First-principles data

Task: estimate the a mean-field microkinetic model on optB88-vdW//rev-vdW-DF2 (worse than guessing on published processes) result for thermal ALD of NiSi2 on Si-terminated NiSi2(111) from Ni(dmap)2, then Si2H6 (doses: 10 Pa for 2 s then 100 Pa for 10 s, with 5 s purges, dmap: 1-dimethylamino-2-propoxide) (remark: this model missed its lab check; growth from the precursor alone may be false; the model has no sink for the precursor's carbon, so any that stays limits growth; saturation is unsure, as dense layers rebuild the surface; no growth of NiSi2, with solid SiO2 favoured; that may be false, as this functional puts deposition too far uphill; not yet steady).
Answer: net Ni deposition per ALD cycle at 300 °C 0.00 atoms/nm² and net Si deposition per ALD cycle at 300 °C 0.00 atoms/nm²

Q: What does r2SCAN-D4//ωB97X-D3(BJ) give for the gas-phase dissociation Hdmae → NMe2 + CH2CH2OH (parent molecule: 2-dimethylaminoethanol) (remark: not checked against measurements)?
A: The D_0 is 2.99 eV.